Relaxed structures from a DFT study of GaMe3 adsorbed on bare tetragonal SrTiO3(001), SrO-ended

They can include metastable forms and reference structures, such as a clean host or a free molecule. Learned potentials proposed many of the starting structures, and made any amorphous part.

A slab (C3GaH9O56Sr24Ti16), relaxed in r2SCAN+rVV10 with the first 40 atoms held:
109
Lattice="11.0046 0 0 0 11.0046 0 0 0 29" pbc="T T F"
O 5.495 0.001 5
O 10.998 0.001 5
O 2.754 2.752 5
O 8.257 2.752 5
O 5.495 5.503 5
O 10.998 5.503 5
O 2.754 8.255 5
O 8.257 8.255 5
Sr 2.751 0.003 5.193
Sr 8.253 0.003 5.193
Sr 5.499 2.754 5.193
Sr 11.001 2.754 5.193
Sr 2.751 5.505 5.193
Sr 8.253 5.505 5.193
Sr 5.499 8.256 5.193
Sr 11.001 8.256 5.193
Ti 5.501 0.002 6.918
Ti 11.003 0.002 6.918
Ti 2.749 2.753 6.918
Ti 8.252 2.753 6.918
Ti 5.501 5.505 6.918
Ti 11.003 5.505 6.918
Ti 2.749 8.256 6.918
Ti 8.252 8.256 6.918
O 4.061 1.313 6.957
O 9.564 1.313 6.957
O 1.31 1.441 6.95
O 6.812 1.441 6.95
O 4.188 4.064 6.958
O 9.69 4.064 6.958
O 1.437 4.192 6.951
O 6.939 4.192 6.951
O 4.061 6.816 6.957
O 9.564 6.816 6.957
O 1.31 6.943 6.95
O 6.812 6.943 6.95
O 4.188 9.567 6.958
O 9.69 9.567 6.958
O 1.437 9.694 6.951
O 6.939 9.694 6.951
O 0.009 0.001 8.908
Sr 2.709 0.001 8.924
Sr 8.288 0.006 8.923
O 2.754 2.739 8.913
O 8.222 2.734 8.917
Sr 0 2.755 8.92
Sr 5.497 2.794 8.926
O 0.009 5.504 8.903
Sr 2.748 5.503 8.92
O 5.514 5.504 8.913
Sr 8.251 5.505 8.921
Sr 5.502 8.216 8.927
Sr 0.001 8.253 8.92
O 2.752 8.266 8.913
O 8.222 8.268 8.916
O 5.519 0.002 8.957
Ti 5.494 -0.001 10.837
O 9.559 4.199 10.844
O 9.698 6.947 10.845
Ti 10.999 0 10.923
O 1.435 1.313 10.886
O 4.199 1.436 10.905
O 9.689 1.44 10.858
Ti 2.748 2.754 10.926
Ti 8.254 2.754 10.927
O 1.306 4.061 10.866
O 6.808 4.058 10.896
O 4.059 4.195 10.865
Ti 5.499 5.502 10.934
Ti 11.002 5.502 10.901
O 1.442 6.81 10.867
O 6.944 6.814 10.895
O 4.194 6.945 10.87
Ti 2.749 8.249 10.924
Ti 8.255 8.251 10.926
O 1.305 9.563 10.884
O 4.066 9.703 10.899
O 9.555 9.703 10.859
O 6.931 1.299 10.956
O 6.799 9.575 10.952
Sr 10.998 2.759 12.65
Sr 5.495 2.765 12.691
Sr 2.742 5.5 12.651
Sr 8.273 5.5 12.657
Sr 5.49 8.235 12.692
Sr 11 8.241 12.651
Sr 2.724 11.001 12.674
Sr 8.281 10.995 12.672
O 10.968 0 12.824
O 2.742 2.787 12.822
O 8.327 2.785 12.821
O 5.482 5.502 12.832
O 10.99 5.504 12.816
O 2.743 8.224 12.822
O 8.326 8.23 12.821
O 5.433 11 12.944
Ga 5.36 0 14.847
H 7.157 2.022 14.869
H 7.128 8.961 14.894
H 2.868 0.923 15.21
H 2.851 10.133 15.232
C 6.282 1.694 15.447
C 3.438 0.024 15.479
H 5.583 2.542 15.503
H 5.535 8.455 15.493
C 6.245 9.294 15.456
H 6.629 1.551 16.474
H 6.572 9.429 16.491
H 3.497 0.036 16.571

A slab (C3GaH9O56Sr24Ti16), relaxed in r2SCAN+rVV10 with the first 40 atoms held:
109
Lattice="11.0046 0 0 0 11.0046 0 0 0 29" pbc="T T F"
O 5.495 0.001 5
O 10.998 0.001 5
O 2.754 2.752 5
O 8.257 2.752 5
O 5.495 5.503 5
O 10.998 5.503 5
O 2.754 8.255 5
O 8.257 8.255 5
Sr 2.751 0.003 5.193
Sr 8.253 0.003 5.193
Sr 5.499 2.754 5.193
Sr 11.001 2.754 5.193
Sr 2.751 5.505 5.193
Sr 8.253 5.505 5.193
Sr 5.499 8.256 5.193
Sr 11.001 8.256 5.193
Ti 5.501 0.002 6.918
Ti 11.003 0.002 6.918
Ti 2.749 2.753 6.918
Ti 8.252 2.753 6.918
Ti 5.501 5.505 6.918
Ti 11.003 5.505 6.918
Ti 2.749 8.256 6.918
Ti 8.252 8.256 6.918
O 4.061 1.313 6.957
O 9.564 1.313 6.957
O 1.31 1.441 6.95
O 6.812 1.441 6.95
O 4.188 4.064 6.958
O 9.69 4.064 6.958
O 1.437 4.192 6.951
O 6.939 4.192 6.951
O 4.061 6.816 6.957
O 9.564 6.816 6.957
O 1.31 6.943 6.95
O 6.812 6.943 6.95
O 4.188 9.567 6.958
O 9.69 9.567 6.958
O 1.437 9.694 6.951
O 6.939 9.694 6.951
Sr 2.788 0.002 8.928
O 5.505 0.012 8.913
O 2.73 2.727 8.917
O 8.264 2.727 8.916
Sr 5.499 2.751 8.921
Sr 10.998 2.788 8.924
O 0.004 5.511 8.908
Sr 2.751 5.506 8.92
O 5.506 5.511 8.903
Sr 8.249 5.505 8.921
Sr 0 8.215 8.925
O 2.733 8.262 8.913
Sr 5.501 8.253 8.921
O 8.259 8.263 8.913
Sr 8.211 11.003 8.927
O 0.004 0.017 8.957
O 4.059 4.198 10.844
Ti 0 10.998 10.838
Ti 5.502 -0.001 10.934
O 6.945 1.31 10.897
O 4.189 1.443 10.889
O 9.704 1.43 10.948
Ti 2.752 2.755 10.925
Ti 8.25 2.754 10.927
O 1.303 4.057 10.865
O 6.807 4.062 10.85
O 9.565 4.188 10.857
Ti -0.001 5.499 10.923
Ti 5.501 5.502 10.901
O 1.438 6.812 10.886
O 6.941 6.813 10.867
O 4.192 6.946 10.861
O 9.689 6.939 10.88
Ti 2.754 8.254 10.925
Ti 8.25 8.252 10.925
O 1.303 9.572 10.905
O 6.81 9.566 10.871
O 4.06 9.698 10.869
O 9.569 9.703 10.902
O 1.428 1.301 10.956
Sr 8.246 5.498 12.649
Sr 0.005 2.78 12.672
Sr 5.501 2.771 12.658
Sr 2.764 5.499 12.651
Sr -0.001 8.227 12.674
Sr 5.503 8.244 12.651
Sr 2.771 10.995 12.693
Sr 8.239 11 12.69
O 2.781 2.827 12.821
O 8.226 2.824 12.821
O 5.497 5.494 12.816
O 10.998 5.47 12.824
O 2.784 8.246 12.822
O 8.223 8.245 12.822
O 5.497 10.991 12.832
O 10.999 10.938 12.943
Ga 11.003 10.867 14.846
H 2.031 1.65 14.882
H 8.965 1.639 14.885
H 0.905 8.369 15.214
H 10.115 8.364 15.222
H 2.542 0.066 15.501
H 8.457 0.051 15.497
C 1.698 0.771 15.451
C 9.298 0.759 15.452
C 0.007 8.944 15.477
H 1.555 1.106 16.482
H 9.436 1.092 16.485
H 0.012 9.001 16.57

A slab (C3GaH9O56Sr24Ti16), relaxed in r2SCAN+rVV10 with the first 40 atoms held:
109
Lattice="11.0046 0 0 0 11.0046 0 0 0 29" pbc="T T F"
O 5.495 0.001 5
O 10.998 0.001 5
O 2.754 2.752 5
O 8.257 2.752 5
O 5.495 5.503 5
O 10.998 5.503 5
O 2.754 8.255 5
O 8.257 8.255 5
Sr 2.751 0.003 5.193
Sr 8.253 0.003 5.193
Sr 5.499 2.754 5.193
Sr 11.001 2.754 5.193
Sr 2.751 5.505 5.193
Sr 8.253 5.505 5.193
Sr 5.499 8.256 5.193
Sr 11.001 8.256 5.193
Ti 5.501 0.002 6.918
Ti 11.003 0.002 6.918
Ti 2.749 2.753 6.918
Ti 8.252 2.753 6.918
Ti 5.501 5.505 6.918
Ti 11.003 5.505 6.918
Ti 2.749 8.256 6.918
Ti 8.252 8.256 6.918
O 4.061 1.313 6.957
O 9.564 1.313 6.957
O 1.31 1.441 6.95
O 6.812 1.441 6.95
O 4.188 4.064 6.958
O 9.69 4.064 6.958
O 1.437 4.192 6.951
O 6.939 4.192 6.951
O 4.061 6.816 6.957
O 9.564 6.816 6.957
O 1.31 6.943 6.95
O 6.812 6.943 6.95
O 4.188 9.567 6.958
O 9.69 9.567 6.958
O 1.437 9.694 6.951
O 6.939 9.694 6.951
Sr 2.748 0.004 8.921
O 5.5 0.007 8.911
Sr 8.254 0.004 8.92
O 11.003 0.009 8.902
Sr 5.502 2.713 8.925
Sr -0.001 2.751 8.921
O 2.764 2.763 8.915
O 8.239 2.759 8.912
Sr 2.712 5.5 8.926
Sr 8.291 5.505 8.927
O 11.003 5.512 8.911
O 2.768 8.231 8.916
O 8.236 8.233 8.915
Sr 5.498 8.291 8.925
Sr 11 8.255 8.921
O 5.496 5.516 8.957
Ti 5.507 5.5 10.838
O 1.303 9.564 10.84
O 9.56 9.7 10.849
Ti 0.001 0.002 10.9
Ti 5.503 0 10.926
O 1.44 1.31 10.861
O 6.942 1.309 10.879
O 4.19 1.442 10.889
O 9.695 1.443 10.863
Ti 2.749 2.753 10.928
Ti 8.256 2.752 10.923
O 1.311 4.065 10.863
O 6.805 4.069 10.896
O 4.068 4.205 10.923
O 9.566 4.194 10.873
Ti 0.003 5.504 10.929
O 1.447 6.809 10.883
O 6.933 6.806 10.933
O 9.694 6.946 10.889
Ti 2.748 8.259 10.924
Ti 8.255 8.259 10.925
O 6.805 9.56 10.864
O 4.061 9.693 10.869
O 4.202 6.935 10.959
Sr 8.265 0.001 12.65
Sr 0.002 2.746 12.649
Sr 5.51 2.733 12.678
Sr 2.731 5.504 12.686
Sr 8.275 5.495 12.683
Sr 0.002 8.276 12.655
Sr 5.514 8.283 12.683
Sr 2.739 11.003 12.653
O 2.7 2.743 12.824
O 8.273 2.739 12.821
O 0.016 5.491 12.829
O 2.692 8.322 12.817
O 8.27 8.316 12.822
O 0 10.997 12.814
O 5.506 10.98 12.828
O 5.537 5.458 12.941
H 3.65 7.336 14.697
Ga 5.572 5.413 14.845
H 7.823 6.872 15.015
H 4.237 3.094 15.062
H 5.984 2.818 15.349
H 8.173 5.157 15.383
C 5.158 3.534 15.467
C 7.42 5.953 15.461
C 4.158 6.722 15.455
H 3.369 6.196 16.005
H 4.597 7.424 16.172
H 5 3.608 16.547
H 7.334 6.154 16.533

A slab (C3GaH9O56Sr24Ti16), relaxed in r2SCAN+rVV10 with the first 40 atoms held:
109
Lattice="11.0046 0 0 0 11.0046 0 0 0 29" pbc="T T F"
O 5.495 0.001 5
O 10.998 0.001 5
O 2.754 2.752 5
O 8.257 2.752 5
O 5.495 5.503 5
O 10.998 5.503 5
O 2.754 8.255 5
O 8.257 8.255 5
Sr 2.751 0.003 5.193
Sr 8.253 0.003 5.193
Sr 5.499 2.754 5.193
Sr 11.001 2.754 5.193
Sr 2.751 5.505 5.193
Sr 8.253 5.505 5.193
Sr 5.499 8.256 5.193
Sr 11.001 8.256 5.193
Ti 5.501 0.002 6.918
Ti 11.003 0.002 6.918
Ti 2.749 2.753 6.918
Ti 8.252 2.753 6.918
Ti 5.501 5.505 6.918
Ti 11.003 5.505 6.918
Ti 2.749 8.256 6.918
Ti 8.252 8.256 6.918
O 4.061 1.313 6.957
O 9.564 1.313 6.957
O 1.31 1.441 6.95
O 6.812 1.441 6.95
O 4.188 4.064 6.958
O 9.69 4.064 6.958
O 1.437 4.192 6.951
O 6.939 4.192 6.951
O 4.061 6.816 6.957
O 9.564 6.816 6.957
O 1.31 6.943 6.95
O 6.812 6.943 6.95
O 4.188 9.567 6.958
O 9.69 9.567 6.958
O 1.437 9.694 6.951
O 6.939 9.694 6.951
Sr 2.79 0.003 8.928
O 5.505 0.011 8.914
Sr 8.21 0 8.929
O 2.729 2.727 8.917
O 8.263 2.726 8.916
Sr 5.5 2.752 8.921
Sr 10.999 2.79 8.923
O 0.003 5.51 8.908
Sr 2.751 5.507 8.919
O 5.505 5.511 8.903
Sr 8.249 5.505 8.921
Sr 0 8.215 8.925
O 2.733 8.262 8.914
Sr 5.501 8.254 8.921
O 8.26 8.264 8.913
O 0.003 0.015 8.958
O 4.053 4.202 10.843
Ti 0.002 10.999 10.836
Ti 5.503 0.001 10.935
O 6.948 1.306 10.898
O 4.192 1.447 10.889
O 9.707 1.433 10.95
Ti 2.754 2.757 10.925
Ti 8.252 2.756 10.928
O 1.297 4.052 10.865
O 6.802 4.057 10.851
O 9.561 4.192 10.856
Ti 0.001 5.501 10.923
Ti 5.502 5.503 10.902
O 1.442 6.808 10.885
O 6.945 6.809 10.866
O 4.196 6.949 10.862
O 9.693 6.942 10.88
Ti 2.756 8.256 10.926
Ti 8.251 8.254 10.926
O 1.298 9.569 10.906
O 6.807 9.562 10.872
O 4.056 9.701 10.87
O 9.565 9.706 10.906
O 1.431 1.297 10.954
Sr 0.008 2.781 12.673
Sr 5.503 2.771 12.659
Sr 2.766 5.501 12.653
Sr 8.247 5.5 12.65
Sr 0 8.229 12.676
Sr 5.504 8.246 12.653
Sr 2.769 10.996 12.695
Sr 8.242 11.001 12.692
O 2.779 2.825 12.82
O 8.227 2.822 12.822
O 5.495 5.493 12.816
O 10.997 5.471 12.823
O 2.783 8.245 12.822
O 8.22 8.241 12.822
O 5.494 10.99 12.834
O 10.999 10.943 12.948
Ga 0.002 10.863 14.85
H 8.954 1.618 14.906
H 2.018 1.664 14.885
H 0.93 8.37 15.213
H 10.14 8.352 15.233
H 8.456 0.018 15.498
H 2.545 0.09 15.511
C 9.291 0.733 15.462
C 1.693 0.784 15.457
C 0.03 8.94 15.48
H 1.545 1.123 16.486
H 9.427 1.054 16.498
H 0.04 9 16.572

The free adsorbate (C3GaH9), relaxed in r2SCAN+rVV10:
13
C3GaH9
Ga -0.012 0.002 -0.05
C 0.996 1.683 -0.078
H 1.382 1.886 0.926
H 0.383 2.535 -0.372
H 1.86 1.623 -0.741
C 0.958 -1.702 -0.055
H 1.87 -1.65 -0.652
H 0.345 -2.529 -0.415
H 1.261 -1.942 0.968
C -1.968 0.021 0.079
H -2.254 0.016 1.136
H -2.403 0.916 -0.367
H -2.419 -0.86 -0.379
